Computed values

[DFT-PBEsol] GaCo2Ge in Fm-3m: net magnetic moment μ = 0.29 μB per atom
[BEEF-vdW] Co4Ag in R-3m: net magnetic moment μ = 1.33 μB per atom
[optPBE-vdW] V2MgO4 in Cmcm (remark: not the ground state): net magnetic moment μ = 0.46 μB per atom
[hybrid DFT (HSE06)] Ti2NaO4 in Pnma: net magnetic moment μ = 0.14 μB per atom